Relaxed structures from a DFT study of these cases:
- an As dangling bond (backed by one As, one Ga and one In) with added SH near the interface of Al2O3 on As-terminated In0.5Ga0.5As(001)
- an As dangling bond (backed by one As, one Ga and one In) near the interface of Al2O3 on As-terminated In0.5Ga0.5As(001)

They can include metastable forms and reference structures, such as a clean host or a free molecule. Learned potentials proposed many of the starting structures, and made any amorphous part.

A periodic cell (Al58As56Ga24H4In24O81S), relaxed in r2SCAN:
248
Lattice="11.849 0 0 0 11.7451 0 -0.5169 -0.4714 31.2563" pbc="T T T"
H 0.307 0.103 0.178
As 7.899 2.074 0.23
As 4.135 4.646 0.192
As 7.96 7.61 0.202
As 10.604 4.807 0.32
As 0.684 6.385 0.282
As 1.375 1.169 0.371
H 5.22 5.693 0.404
As 3.448 9.389 0.652
In 0.018 8.591 1.582
In 5.714 8.595 1.602
In 11.63 2.869 1.734
In 5.763 2.959 1.686
Ga 8.394 11.663 1.675
Ga 2.551 5.649 1.811
Ga 9.019 5.962 1.821
Ga 2.807 11.466 1.781
As 10.003 1.277 3.077
As 4.177 1.356 3.097
As 7.411 4.439 3.118
As 4.1 7.107 3.176
As 7.18 10.126 3.207
As 1.386 4.157 3.345
As 10.187 7.453 3.324
As 1.359 10.115 3.269
Ga 8.679 2.821 4.561
Ga 2.823 2.74 4.708
In 5.708 5.708 4.691
In 11.666 5.78 4.713
Ga 2.785 8.636 4.658
Ga 8.653 8.763 4.71
In 5.674 11.644 4.698
In 11.573 11.595 4.664
As 1.398 1.285 6.121
As 7.337 1.364 6.097
As 10.028 4.27 6.096
As 7.296 7.235 6.127
As 4.101 10.138 6.146
As 4.162 4.207 6.179
As 1.438 7.205 6.173
As 10.02 10.169 6.198
Ga 8.675 -0.09 7.613
In 11.66 2.809 7.565
Ga 2.779 5.708 7.604
Ga 8.659 5.746 7.579
In 5.721 8.698 7.632
In 11.65 8.663 7.631
Ga 2.739 11.576 7.628
In 5.757 2.764 7.658
As 4.13 1.29 9.098
As 10.064 1.349 9.056
As 1.397 4.267 9.064
As 7.323 4.293 9.094
As 4.129 7.178 9.063
As 10.024 7.191 9.079
As 1.391 10.127 9.114
As 7.326 10.18 9.087
Ga 2.767 2.796 10.527
Ga 8.714 2.818 10.518
In 11.609 5.698 10.546
Ga 2.76 8.613 10.544
In 5.742 -0.142 10.611
In 11.639 -0.123 10.555
In 5.69 5.731 10.58
Ga 8.678 8.698 10.556
As 1.378 1.38 11.998
As 7.358 1.401 12.018
As 1.354 7.159 12.003
As 7.294 7.218 12.013
As 4.167 10.04 11.998
As 10.064 10.158 12.039
As 4.113 4.228 12.055
As 10.064 4.2 12.052
Ga 2.781 -0.164 13.311
Ga 8.646 5.701 13.411
Ga 8.747 -0.03 13.482
Ga 2.66 5.657 13.484
In -0.2 8.647 13.508
In -0.178 2.783 13.611
In 5.783 2.83 13.563
In 5.738 8.629 13.606
As 4.129 1.235 14.8
As 1.414 10.241 14.821
As 3.996 7.096 14.936
As 9.96 7.128 14.876
As 7.402 10.263 14.895
As 10.115 1.326 15.147
As 1.379 4.237 15.15
As 7.309 4.405 15.065
Ga 2.839 8.845 16.271
Ga 8.77 8.767 16.318
In 5.615 -0.217 16.383
Ga 2.77 2.507 16.425
Ga 8.689 2.911 16.477
In 11.511 5.771 16.495
In -0.103 -0.246 16.625
In 5.508 5.706 16.588
As 0.744 7.962 17.505
As 6.571 7.96 17.519
H 8.422 0.303 17.744
As 2.105 0.57 17.802
As 7.317 1.343 17.783
As 4.543 3.503 17.776
As 10.627 9.448 17.932
As 4.649 9.583 17.867
As 9.979 4.49 18.259
H 1.071 7.676 18.958
Al 2.991 3.957 19.458
O 9.608 -0.262 19.766
O 1.389 4.665 19.777
O 6.86 5.892 19.84
Al -0.181 3.745 19.897
Al 6.902 7.838 19.917
O -0.008 1.957 19.998
Al 8.617 5.696 19.975
Al 1.565 1.051 20.101
Al 7.479 1.731 20.212
O 6.932 9.611 20.2
O 4.528 0.348 20.32
O 8.762 7.473 20.399
Al 10.408 1.026 20.532
O 9.147 2.318 20.545
Al 8.333 10.654 20.542
O 3.806 5.163 20.578
O 2.74 2.494 20.66
O 6.112 2.785 20.715
Al 5.634 10.825 20.659
Al 4.503 1.965 20.754
Al 5.46 5.743 20.897
O 7.136 0.159 20.98
Al 2.108 5.838 21.071
O 5.434 7.512 21.102
O 1.134 -0.129 21.3
O 2.604 7.518 21.431
O 11.143 3.873 21.624
O 8.729 4.937 21.6
O 0.368 6.377 21.654
Al 9.837 8.228 21.659
O -0.32 8.889 21.855
O 9.113 9.846 21.908
Al 9.344 3.314 22.04
Al 4.117 8.319 22.02
O 4.742 10.029 22.043
O 10.5 0.702 22.308
O 6.237 5.115 22.418
Al 1.051 7.846 22.43
Al 0.637 10.397 22.392
O 4.415 2.645 22.493
Al 6.188 3.306 22.469
O 1.992 4.76 22.527
O 7.807 2.529 22.665
Al 2.711 3.184 22.737
Al 0.192 4.973 22.693
Al 7.925 5.877 22.919
O 9.27 7.147 22.982
O 1.923 9.391 23.052
O 1.234 2.411 23.298
Al 9.726 10.794 23.271
Al 11.413 1.814 23.356
Al 4.808 10.962 23.609
O 5.901 0.737 23.729
O 10.113 2.982 23.699
O 4.074 7.709 23.719
O 11.406 10.685 23.863
Al 7.491 1.443 24.028
O 8.48 -0.019 24.074
O 3.544 0.491 24.125
O 1.155 7.329 24.155
O 6.11 3.145 24.312
O 7.084 7.022 24.259
Al 4.645 1.925 24.422
O 8.314 4.838 24.381
O 11.441 5.161 24.382
O 6.146 10.019 24.429
O 3.22 3.269 24.605
Al 8.826 7.677 24.629
Al 2.562 8.563 24.582
O 9.056 9.401 24.565
Al 5.371 7.173 24.776
Al 9.95 4.273 24.931
O 3.763 9.943 24.874
O -0.001 1.347 25.011
Al 6.65 4.646 25.073
Al 7.73 10.41 25.057
Al 1.538 2.351 25.202
O 5.066 5.471 25.229
Al -0.128 -0.327 25.445
Al 0.718 6.152 25.434
Al 3.028 -0.32 25.685
O 7.912 1.641 25.825
Al 3.552 4.615 25.774
O 9.691 6.944 25.913
O 2.412 5.89 25.955
Al 5.33 9.821 26.036
O 1.367 10.722 26.001
O 4.97 1.918 26.24
O 1.001 3.624 26.249
O 2.478 1.278 26.287
O 5.286 8.06 26.308
O 2.203 8.396 26.336
O 9.85 3.429 26.472
O 10.371 0.035 26.561
Al 9.538 1.64 26.644
Al 6.568 2.342 26.742
O 6.797 4.108 26.716
O 7.113 10.137 26.684
O 4.416 11.094 26.892
O 0.278 6.656 27.156
O 11.173 9.268 27.304
O 3.58 3.838 27.399
Al 10.304 7.704 27.374
Al 1.148 9.514 27.383
Al 3.553 2.034 27.492
Al 2.205 6.965 27.502
Al 1.124 3.6 27.977
Al 5.226 7.598 28.036
O 8.616 8.361 28.146
Al 10.662 10.81 28.111
Al 9.703 3.692 28.339
Al 6.748 4.836 28.313
O 3.872 6.503 28.252
O 6.639 6.59 28.345
O 9.388 1.919 28.413
O 6.908 2.08 28.418
Al 7.74 9.925 28.394
O 0.506 11.127 28.489
O 1.909 2.115 28.614
O -0.469 4.103 28.629
Al 4.795 11.259 28.636
O 1.778 5.208 28.666
O 1.853 8.439 28.691
O 9.038 11.135 28.693
O 8.434 4.86 28.764
O 10.258 6.671 28.843
O 4.769 9.134 28.795
O 4.475 1.361 28.886
Al 3.641 4.849 28.944
Al -0.019 5.822 28.983
O 6.561 11.225 28.965
Al 8.43 6.785 29.086
Al 7.966 0.804 29.171
O 5.421 4.125 29.212
O 3.051 11.039 29.219
Al 1.657 0.463 29.317
Al 3.136 9.276 29.603
Al 5.68 2.384 29.701
S 10.469 9.404 30.848
As 8.255 9.453 31.122

A periodic cell (Al58As56Ga24H4In24O81S), relaxed in HSE06:
248
Lattice="11.849 0 0 0 11.7451 0 -0.5169 -0.4714 31.2563" pbc="T T T"
As 7.906 2.092 0.244
As 4.136 4.696 0.204
As 8.151 7.741 0.237
As 1.952 1.641 0.325
As 10.658 4.83 0.381
H 5.212 5.777 0.369
As 0.646 6.519 0.499
As 3.466 9.355 0.623
As 9.63 9.678 0.787
In 5.798 8.71 1.531
In 11.801 2.763 1.569
Ga 2.75 11.505 1.596
Ga 8.483 0.064 1.749
In 5.671 2.943 1.692
Ga 9 5.907 1.84
Ga 2.614 5.691 1.898
In 11.673 8.505 2.113
As 4.191 1.273 3.111
As 10.117 1.369 3.099
As 7.378 4.399 3.102
As 4.198 7.185 3.162
As 7.289 10.143 3.191
As 1.416 4.11 3.326
As 1.425 10.171 3.275
As 10.086 7.155 3.611
Ga 8.72 2.849 4.571
Ga 2.879 2.72 4.694
In 5.732 5.726 4.689
Ga 2.849 8.661 4.659
In 11.623 11.619 4.686
In 5.75 11.655 4.702
Ga 8.666 8.738 4.801
In -0.077 5.604 4.86
As 1.44 1.296 6.149
As 7.392 1.37 6.112
As 4.198 4.213 6.174
As 10.045 4.204 6.202
As 1.487 7.216 6.176
As 7.286 7.221 6.189
As 4.171 10.146 6.158
As 10.073 10.177 6.213
Ga 8.713 -0.091 7.636
In 11.696 2.755 7.64
Ga 2.82 5.71 7.614
Ga 8.688 5.745 7.626
In 11.691 8.658 7.64
Ga 2.789 11.58 7.638
In 5.79 2.772 7.653
In 5.729 8.691 7.682
As 4.172 1.302 9.11
As 10.092 1.317 9.115
As 1.425 4.273 9.08
As 7.341 4.285 9.12
As 4.15 7.168 9.102
As 10.065 7.201 9.1
As 1.429 10.125 9.121
As 7.351 10.179 9.104
Ga 2.797 2.804 10.542
Ga 8.736 2.813 10.547
In -0.168 -0.148 10.587
In 5.771 -0.137 10.622
In 5.717 5.725 10.605
In 11.64 5.699 10.563
Ga 2.782 8.613 10.569
Ga 8.709 8.703 10.576
As 1.401 1.384 12.01
As 7.373 1.4 12.043
As 1.37 7.164 12.027
As 7.314 7.224 12.026
As 4.199 10.047 12.01
As 4.138 4.233 12.08
As 10.092 4.207 12.067
As 10.093 10.153 12.069
Ga 2.807 -0.159 13.32
Ga 8.664 5.706 13.423
Ga 8.771 -0.027 13.503
Ga 2.682 5.665 13.505
In -0.179 8.645 13.535
In -0.157 2.785 13.619
In 5.8 2.832 13.58
In 5.761 8.634 13.617
As 4.144 1.244 14.815
As 1.436 10.246 14.832
As 9.979 7.133 14.893
As 7.414 10.265 14.909
As 4.019 7.113 14.954
As 7.317 4.415 15.072
As 10.138 1.337 15.161
As 1.387 4.245 15.161
Ga 8.79 8.777 16.329
Ga 2.853 8.856 16.294
In 5.633 -0.204 16.385
Ga 2.777 2.518 16.433
Ga 8.705 2.93 16.484
In 11.528 5.78 16.503
In -0.076 -0.235 16.623
In 5.518 5.71 16.596
As 0.748 7.975 17.504
As 6.579 7.968 17.518
H 8.433 0.321 17.742
As 2.132 0.564 17.806
As 7.324 1.356 17.771
As 4.566 3.498 17.776
As 10.653 9.468 17.928
As 4.685 9.597 17.873
As 9.985 4.496 18.248
H 1.077 7.687 18.955
Al 2.998 3.94 19.455
O 9.582 -0.261 19.75
O 1.396 4.646 19.752
O 6.869 5.891 19.83
Al -0.173 3.72 19.865
Al 6.905 7.834 19.915
O -0.014 1.932 19.976
Al 8.624 5.704 19.979
Al 1.559 1.025 20.108
Al 7.456 1.728 20.202
O 6.928 9.603 20.2
O 4.502 0.346 20.313
O 8.764 7.476 20.407
Al 10.388 1.024 20.511
O 9.127 2.315 20.521
Al 8.312 10.66 20.536
O 3.808 5.156 20.568
Al 5.603 10.807 20.61
O 2.734 2.487 20.68
O 6.091 2.784 20.706
Al 4.496 1.955 20.763
O 7.1 0.153 20.947
Al 5.465 5.737 20.881
Al 2.113 5.833 21.047
O 5.438 7.501 21.087
O 1.122 -0.148 21.309
O 2.614 7.511 21.416
O 11.128 3.861 21.576
O 8.734 4.946 21.602
O 0.374 6.38 21.594
Al 9.822 8.24 21.674
O -0.335 8.875 21.885
O 9.113 9.865 21.896
Al 9.329 3.308 22.008
Al 4.126 8.305 22.008
O 4.709 10.024 22.002
O 10.489 0.705 22.283
O 6.238 5.115 22.403
Al 1.06 7.828 22.415
Al 0.618 10.387 22.41
O 4.415 2.644 22.497
Al 6.178 3.315 22.459
O 1.963 4.739 22.488
O 7.787 2.53 22.639
Al 0.166 4.977 22.618
Al 2.698 3.174 22.709
Al 7.924 5.881 22.921
O 9.261 7.157 22.993
O 1.889 9.367 23.065
Al 11.399 1.801 23.344
O 1.223 2.401 23.293
Al 9.713 10.824 23.256
Al 4.778 10.962 23.567
O 10.091 2.965 23.653
O 4.093 7.708 23.71
O 5.886 0.731 23.763
O 11.387 10.738 23.869
O 8.454 0.016 24.033
Al 7.461 1.479 24.031
O 3.529 0.502 24.081
O 1.239 7.225 24.098
O 7.081 7.025 24.238
O 6.125 3.138 24.31
O 11.414 5.144 24.298
Al 4.623 1.931 24.416
O 8.32 4.835 24.378
O 6.103 9.978 24.354
O 9.011 9.432 24.53
O 3.214 3.305 24.581
Al 8.786 7.708 24.628
Al 2.563 8.528 24.567
Al 5.383 7.175 24.773
O 3.737 9.958 24.834
Al 9.952 4.24 24.883
O -0.047 1.407 25.032
Al 7.669 10.443 24.96
Al 6.68 4.63 25.089
Al 1.507 2.414 25.172
O 5.115 5.467 25.238
Al 0.844 5.964 25.33
Al -0.159 -0.277 25.466
Al 2.998 -0.293 25.636
O 7.88 1.65 25.832
Al 3.609 4.612 25.778
O 2.523 5.926 25.938
O 9.55 6.991 25.974
Al 5.275 9.837 25.976
O 1.348 10.766 25.966
O 2.452 1.327 26.212
O 4.92 1.99 26.24
O 0.991 3.786 26.153
O 5.301 8.077 26.299
O 2.212 8.45 26.321
O 9.858 3.417 26.438
O 10.33 0.029 26.572
O 7.038 10.259 26.585
Al 9.5 1.626 26.658
Al 6.532 2.345 26.75
O 6.811 4.104 26.741
O 4.383 11.126 26.842
O 0.315 6.658 26.892
Al 10.636 7.535 27.201
O 11.163 9.237 27.245
Al 1.135 9.574 27.349
O 3.497 3.871 27.423
Al 3.469 2.057 27.482
Al 2.151 6.995 27.455
Al 1.094 3.697 27.913
Al 5.202 7.613 28.034
Al 10.58 10.73 28.131
Al 9.674 3.727 28.279
Al 6.747 4.845 28.341
O 3.822 6.537 28.261
Al 7.601 10.061 28.257
O 9.32 1.978 28.406
O 6.833 2.062 28.429
O 6.582 6.579 28.411
O 8.313 8.519 28.421
O 0.451 11.133 28.415
O 1.802 2.148 28.486
O 11.342 4.127 28.629
Al 4.704 11.249 28.604
O 8.927 11.196 28.641
O 8.456 4.934 28.742
O 1.678 5.287 28.699
O 1.762 8.441 28.66
O 4.698 9.153 28.75
O 10.333 6.778 28.8
O 4.386 1.362 28.868
Al 3.599 4.894 28.958
Al 8.426 6.891 29.049
O 6.463 11.216 29.013
O 2.959 11.021 29.135
Al 7.926 0.847 29.193
O 5.393 4.122 29.205
Al 1.568 0.487 29.287
Al -0.1 5.738 29.322
Al 3.068 9.269 29.558
Al 5.588 2.375 29.688
H -0.35 8.76 30.502
S 10.676 9.827 30.495

A periodic cell (Al58As56Ga24H4In24O81S), relaxed in HSE06:
248
Lattice="11.849 0 0 0 11.7451 0 -0.5169 -0.4714 31.2563" pbc="T T T"
As 7.907 2.079 0.229
As 4.167 4.652 0.187
As 8.01 7.629 0.221
As 10.62 4.774 0.304
As 0.688 6.358 0.283
As 1.921 1.631 0.37
H 5.218 5.751 0.375
As 3.429 9.384 0.638
In 11.735 2.739 1.566
In 5.691 8.63 1.616
In 5.713 2.938 1.69
Ga 2.765 11.531 1.657
Ga 8.4 11.713 1.728
Ga 2.568 5.592 1.821
Ga 9.045 5.904 1.831
In 0.134 8.45 1.795
As 4.198 1.311 3.125
As 10.059 1.301 3.054
As 7.405 4.409 3.097
As 4.111 7.102 3.168
As 7.192 10.129 3.212
As 1.346 4.106 3.315
As 1.423 10.161 3.275
As 10.179 7.379 3.379
Ga 8.711 2.823 4.548
Ga 2.842 2.74 4.681
In 5.728 5.707 4.677
In 11.707 5.727 4.743
Ga 2.825 8.648 4.665
Ga 8.666 8.765 4.726
In 11.59 11.599 4.659
In 5.708 11.657 4.728
As 1.416 1.287 6.116
As 7.378 1.371 6.107
As 10.045 4.253 6.117
As 7.305 7.229 6.129
As 4.179 4.212 6.164
As 1.457 7.211 6.167
As 4.141 10.137 6.164
As 10.049 10.172 6.198
Ga 8.703 -0.087 7.623
In 5.774 2.773 7.643
In 11.684 2.795 7.574
Ga 2.803 5.713 7.599
Ga 8.678 5.746 7.585
In 5.744 8.69 7.645
In 11.673 8.662 7.628
Ga 2.758 11.581 7.627
As 4.154 1.301 9.093
As 10.092 1.348 9.072
As 1.412 4.273 9.061
As 7.331 4.295 9.095
As 4.149 7.178 9.072
As 10.047 7.198 9.08
As 1.405 10.13 9.114
As 7.344 10.182 9.09
Ga 2.786 2.807 10.525
Ga 8.728 2.822 10.521
In 11.63 5.704 10.543
Ga 2.777 8.62 10.546
In 5.76 -0.135 10.604
In 11.663 -0.123 10.564
In 5.708 5.734 10.583
Ga 8.699 8.704 10.56
As 1.392 1.391 11.999
As 7.367 1.406 12.02
As 1.366 7.167 12.006
As 7.304 7.227 12.014
As 4.189 10.053 11.997
As 10.085 10.164 12.047
As 4.132 4.238 12.061
As 10.083 4.212 12.051
Ga 2.8 -0.15 13.31
Ga 8.658 5.711 13.409
Ga 8.761 -0.021 13.485
Ga 2.677 5.669 13.488
In -0.183 8.654 13.511
In -0.164 2.795 13.606
In 5.797 2.838 13.562
In 5.752 8.64 13.603
As 4.142 1.253 14.805
As 1.43 10.251 14.819
As 4.013 7.115 14.942
As 9.976 7.14 14.876
As 7.406 10.272 14.897
As 10.132 1.343 15.146
As 7.315 4.418 15.064
As 1.382 4.253 15.15
Ga 8.783 8.781 16.312
Ga 2.852 8.863 16.278
In 5.625 -0.201 16.378
Ga 2.774 2.527 16.424
Ga 8.704 2.931 16.475
In 11.522 5.789 16.495
In -0.082 -0.228 16.608
In 5.516 5.718 16.586
As 0.742 7.985 17.494
As 6.574 7.977 17.514
H 8.435 0.319 17.735
As 2.124 0.574 17.794
As 7.327 1.356 17.77
As 4.558 3.513 17.776
As 10.644 9.475 17.911
As 4.674 9.602 17.866
As 9.989 4.506 18.256
H 1.065 7.696 18.946
Al 2.997 3.966 19.456
O 9.599 -0.242 19.759
O 1.396 4.673 19.775
O 6.868 5.909 19.84
Al -0.173 3.751 19.894
Al 6.904 7.849 19.913
O -0.007 1.963 19.987
Al 8.624 5.715 19.976
Al 1.563 1.051 20.093
Al 7.478 1.737 20.198
O 6.934 9.619 20.203
O 4.521 0.353 20.318
O 8.768 7.489 20.397
Al 10.403 1.043 20.52
O 9.142 2.334 20.533
Al 8.328 10.67 20.533
O 3.81 5.176 20.574
Al 5.626 10.828 20.642
Al 4.507 1.97 20.744
O 2.745 2.503 20.662
O 6.112 2.789 20.705
Al 5.464 5.754 20.889
O 7.125 0.167 20.96
Al 2.113 5.848 21.067
O 5.434 7.519 21.097
O 1.121 -0.129 21.288
O 2.606 7.527 21.431
O 11.15 3.872 21.621
O 8.737 4.952 21.598
O 0.376 6.381 21.648
Al 9.828 8.247 21.662
O -0.325 8.886 21.86
O 9.121 9.873 21.897
Al 9.341 3.324 22.028
Al 4.119 8.324 22.017
O 4.737 10.034 22.033
O 10.497 0.731 22.297
O 6.241 5.121 22.408
Al 1.052 7.847 22.432
Al 0.629 10.398 22.38
O 4.423 2.651 22.482
Al 6.189 3.313 22.456
O 1.997 4.77 22.518
O 7.806 2.539 22.654
Al 2.721 3.197 22.708
Al 0.2 4.979 22.685
Al 7.922 5.885 22.914
O 9.253 7.164 22.977
O 1.907 9.393 23.053
Al 11.42 1.847 23.326
O 1.242 2.435 23.273
Al 9.723 10.828 23.257
Al 4.802 10.97 23.597
O 5.899 0.743 23.732
O 10.109 2.999 23.685
O 4.074 7.721 23.718
O 11.402 10.715 23.847
Al 7.477 1.466 24.024
O 8.472 0.003 24.064
O 3.548 0.495 24.105
O 1.168 7.319 24.151
O 6.117 3.149 24.301
O 7.076 7.029 24.252
Al 4.641 1.933 24.415
O 8.312 4.853 24.378
O 11.435 5.176 24.369
O 6.134 10.023 24.415
O 9.042 9.421 24.541
O 3.228 3.29 24.582
Al 8.808 7.697 24.619
Al 2.556 8.566 24.578
Al 5.368 7.178 24.772
Al 9.948 4.284 24.912
O 3.754 9.951 24.866
O 0.013 1.386 24.981
Al 7.717 10.427 25.025
Al 6.649 4.651 25.064
Al 1.551 2.385 25.17
O 5.067 5.477 25.223
Al -0.113 -0.28 25.412
Al 0.735 6.136 25.43
Al 3.03 -0.304 25.668
O 7.897 1.66 25.82
Al 3.548 4.624 25.77
O 9.659 6.984 25.919
O 2.431 5.921 25.959
Al 5.324 9.829 26.022
O 1.359 10.753 26
O 2.485 1.303 26.237
O 4.96 1.945 26.231
O 1.025 3.68 26.205
O 5.289 8.069 26.303
O 2.181 8.423 26.332
O 10.375 0.086 26.519
O 9.849 3.448 26.457
Al 9.517 1.675 26.626
Al 6.554 2.357 26.744
O 6.797 4.12 26.711
O 7.121 10.151 26.656
O 4.427 11.112 26.867
O 0.261 6.667 27.139
O 11.159 9.301 27.319
O 3.57 3.854 27.396
Al 10.311 7.727 27.356
Al 1.142 9.551 27.387
Al 3.527 2.043 27.483
Al 2.203 6.992 27.496
Al 1.136 3.627 27.94
Al 5.219 7.612 28.034
Al 10.665 10.887 28.043
O 8.615 8.387 28.168
Al 9.707 3.707 28.334
Al 6.755 4.853 28.305
O 3.865 6.522 28.255
O 9.382 1.938 28.394
O 6.904 2.087 28.417
O 6.632 6.607 28.357
Al 7.749 9.954 28.353
O 1.889 2.121 28.535
O 0.489 11.146 28.494
O -0.467 4.136 28.588
Al 4.785 11.267 28.615
O 8.455 4.908 28.727
O 1.774 5.232 28.656
O 1.834 8.453 28.683
O 9.057 11.144 28.69
O 4.763 9.148 28.78
O 4.472 1.366 28.864
Al 3.64 4.861 28.94
O 10.289 6.765 28.885
O 6.566 11.22 28.95
Al -0.009 5.838 28.97
Al 8.419 6.809 29.085
Al 7.963 0.815 29.174
O 5.43 4.136 29.199
O 3.037 11.038 29.171
Al 1.639 0.484 29.351
Al 3.129 9.29 29.59
Al 5.664 2.39 29.693
H 10.63 8.424 30.211
S 10.528 9.478 31.051
As 8.229 9.464 31.165

A periodic cell (Al58As56Ga24H4In24O81S, charge -1, net moment 1 μB), relaxed in HSE06:
248
Lattice="11.849 0 0 0 11.7451 0 -0.5169 -0.4714 31.2563" pbc="T T T"
As 4.17 4.719 0.215
As 9.56 9.737 0.202
As 7.854 1.986 0.271
As 10.645 4.799 0.346
As 0.615 6.524 0.32
As 8.114 7.724 0.265
H 5.274 5.748 0.422
As 1.682 1.282 0.457
As 3.477 9.25 0.687
In 5.734 2.901 1.641
In 5.822 8.632 1.576
In 11.497 8.652 1.661
Ga 8.592 11.524 1.663
In 11.722 2.867 1.758
Ga 2.56 5.783 1.778
Ga 9.002 5.895 1.835
Ga 2.802 11.333 1.788
As 4.167 1.306 3.094
As 10.044 1.299 3.082
As 7.366 4.39 3.108
As 4.164 7.147 3.179
As 1.285 10.036 3.236
As 7.245 10.126 3.222
As 1.461 4.202 3.329
As 10.143 7.294 3.45
Ga 8.683 2.814 4.548
Ga 2.773 8.611 4.632
In 11.586 11.586 4.65
Ga 2.84 2.719 4.691
In 5.708 5.691 4.688
Ga 8.643 8.71 4.741
In 5.699 11.628 4.678
In 11.703 5.691 4.768
As 1.394 1.279 6.119
As 7.342 1.349 6.098
As 10.022 4.227 6.134
As 4.096 10.133 6.123
As 4.169 4.189 6.182
As 1.441 7.19 6.185
As 7.27 7.206 6.163
As 10.031 10.153 6.192
Ga 8.676 -0.112 7.606
In 5.762 2.749 7.649
In 11.652 2.769 7.581
Ga 2.781 5.688 7.604
Ga 8.658 5.73 7.593
In 5.691 8.686 7.625
In 11.648 8.653 7.623
Ga 2.744 11.571 7.614
As 4.131 1.285 9.098
As 10.056 1.321 9.074
As 1.384 4.25 9.066
As 7.312 4.276 9.104
As 4.12 7.165 9.073
As 10.027 7.186 9.084
As 1.387 10.119 9.108
As 7.308 10.163 9.079
Ga 2.759 2.788 10.526
Ga 8.703 2.801 10.523
In 11.605 5.687 10.54
Ga 2.748 8.604 10.541
Ga 8.668 8.69 10.55
In 5.736 -0.152 10.6
In 11.636 -0.144 10.556
In 5.683 5.72 10.577
As 1.361 1.372 11.997
As 7.338 1.389 12.024
As 10.057 4.195 12.05
As 1.336 7.154 12.005
As 7.277 7.213 12.01
As 4.162 10.036 11.993
As 10.054 10.15 12.043
As 4.105 4.225 12.059
Ga 2.771 -0.171 13.303
Ga 8.63 5.694 13.403
Ga 8.734 -0.036 13.484
Ga 2.647 5.656 13.484
In -0.214 8.641 13.506
In -0.195 2.776 13.604
In 5.767 2.824 13.561
In 5.726 8.628 13.597
As 4.109 1.233 14.797
As 1.399 10.237 14.817
As 3.984 7.108 14.933
As 9.944 7.129 14.87
As 7.377 10.259 14.896
As 10.099 1.329 15.149
As 1.351 4.237 15.143
As 7.287 4.406 15.057
Ga 2.82 8.847 16.277
Ga 8.751 8.765 16.311
In 5.595 -0.21 16.374
Ga 2.745 2.512 16.416
Ga 8.675 2.927 16.478
In 11.489 5.774 16.482
In -0.113 -0.242 16.608
In 5.482 5.707 16.573
As 0.712 7.966 17.491
As 6.547 7.96 17.511
H 8.392 0.32 17.733
As 4.531 3.507 17.741
As 2.087 0.563 17.799
As 7.284 1.358 17.768
As 10.616 9.458 17.907
As 4.651 9.585 17.858
As 9.961 4.493 18.241
H 1.035 7.678 18.942
Al 2.992 3.957 19.447
O 9.57 -0.242 19.719
O 1.393 4.643 19.823
O 6.841 5.906 19.829
Al -0.204 3.763 19.898
Al 6.885 7.836 19.913
O -0.031 1.965 19.999
Al 8.594 5.697 19.979
Al 1.548 1.063 20.103
Al 7.439 1.726 20.201
O 6.921 9.606 20.19
O 4.518 0.344 20.304
O 8.754 7.47 20.385
Al 10.364 1.043 20.493
O 9.099 2.319 20.53
O 3.824 5.186 20.506
Al 8.317 10.657 20.511
O 2.762 2.49 20.628
Al 5.608 10.807 20.626
O 6.073 2.773 20.73
Al 4.483 1.943 20.784
Al 5.451 5.758 20.893
O 7.11 0.148 20.955
Al 2.155 5.841 21.099
O 5.424 7.521 21.111
O 1.142 -0.105 21.334
O 2.588 7.54 21.395
O 11.032 3.946 21.558
O 8.652 4.93 21.592
Al 9.818 8.215 21.654
O 0.445 6.247 21.762
O -0.318 8.82 21.829
O 9.136 9.855 21.855
Al 9.33 3.328 22.02
Al 4.083 8.32 22.021
O 4.682 10.037 21.999
O 10.503 0.69 22.258
O 6.199 5.114 22.421
Al 0.636 10.354 22.359
O 4.396 2.615 22.532
Al 6.173 3.312 22.474
Al 1.039 7.781 22.452
O 2.267 4.905 22.616
O 7.793 2.541 22.662
Al 0.365 4.721 22.729
Al 2.736 3.254 22.773
O 1.018 2.888 22.95
Al 7.903 5.857 22.935
O 9.224 7.141 22.97
O 1.921 9.365 23.029
Al -0.359 1.834 23.206
Al 9.728 10.809 23.223
Al 4.768 10.946 23.573
O 10.144 2.914 23.682
O 4.049 7.687 23.716
O 5.904 0.704 23.757
O 11.386 10.643 23.82
O 8.454 -0.023 24.001
Al 7.492 1.453 24.019
O 3.541 0.482 24.174
O 1.11 7.393 24.209
O 6.101 3.131 24.314
O 7.073 6.962 24.291
O 6.089 9.927 24.288
O 8.335 4.809 24.384
O -0.348 5.104 24.404
Al 4.666 1.884 24.452
O 9.013 9.403 24.48
O 0.487 1.209 24.62
Al 8.823 7.68 24.619
Al 2.522 8.572 24.601
O 3.133 3.177 24.658
Al 5.341 7.114 24.756
O 3.759 9.921 24.847
Al 9.994 4.227 24.886
Al 7.653 10.387 24.883
Al 6.668 4.613 25.105
O 5.05 5.411 25.234
Al 0.015 -0.312 25.328
Al 1.654 2.274 25.412
Al 0.667 6.205 25.448
Al 3.072 -0.374 25.734
O 7.945 1.652 25.789
Al 3.534 4.59 25.807
O 9.738 7.064 25.92
Al 5.301 9.746 25.944
O 1.421 10.628 25.926
O 2.338 5.808 25.965
O 5 1.9 26.259
O 5.28 8 26.289
O 2.547 1.172 26.448
O 0.939 3.445 26.397
O 2.24 8.356 26.367
O 10.71 0.333 26.494
O 9.86 3.46 26.45
O 7.033 10.096 26.493
Al 9.538 1.67 26.666
O 6.819 4.065 26.749
Al 6.61 2.287 26.768
O 4.454 10.989 26.904
O 0.284 6.676 27.194
O 3.601 3.804 27.417
Al 10.269 7.82 27.413
O 11.165 9.373 27.391
Al 1.165 9.517 27.413
Al 2.2 6.927 27.523
Al 3.626 2.002 27.584
Al 5.217 7.555 28.028
O 8.966 11.221 28.045
Al 1.131 3.577 28.103
O 8.556 8.389 28.146
Al 7.758 9.965 28.091
Al 10.774 11.048 28.121
O 3.882 6.44 28.224
Al 9.727 3.751 28.305
Al 6.77 4.814 28.347
O 6.992 1.892 28.398
O 9.435 2.005 28.402
O 6.622 6.563 28.4
O 0.716 11.121 28.408
O 1.999 2.126 28.725
O -0.469 4.16 28.674
O 1.79 5.196 28.708
O 1.858 8.407 28.712
Al 4.875 11.112 28.661
O 8.463 4.902 28.761
O 4.758 9.056 28.812
O 4.566 1.253 28.896
O 10.253 6.775 28.873
Al 3.658 4.808 28.975
Al -0.027 5.884 29.003
O 6.647 11.006 29.017
Al 8.417 6.829 29.133
Al 8.175 0.715 29.193
O 5.486 3.998 29.216
O 3.161 10.979 29.316
Al 1.794 0.425 29.368
Al 3.147 9.213 29.644
Al 5.803 2.247 29.692
H 10.735 1.308 30.273
S 10.289 0.045 30.411
